First-principles data

- La2RhAg (No. 166): DFT-r2SCAN Re(ε) at 633 nm -3.5, imaginary permittivity ε″ at 633 nm 17
- MgScZr2N4 (No. 74): DFT-r2SCAN Re(ε) at 633 nm 1.7, imaginary permittivity ε″ at 633 nm 0.62
- ZrNbAg (No. 129): DFT-r2SCAN Re(ε) at 633 nm 3.9, imaginary permittivity ε″ at 633 nm 27
- CoAs (No. 62): DFT-r2SCAN Re(ε) at 633 nm 3.0, imaginary permittivity ε″ at 633 nm 17
- full-Heusler Co2FeSn: DFT-r2SCAN Re(ε) at 633 nm -7.2, imaginary permittivity ε″ at 633 nm 30
- Ni2RhTe4 (P-1): DFT-r2SCAN Re(ε) at 633 nm -0.12, imaginary permittivity ε″ at 633 nm 20
- Ca4Pd3Bi8 (No. 115): r2SCAN+rVV10 Re(ε) at 633 nm -12, imaginary permittivity ε″ at 633 nm 8.1
- ordered LaZn2Ga0.5Al1.5 (No. 115): DFT-r2SCAN Re(ε) at 633 nm -0.34, imaginary permittivity ε″ at 633 nm 28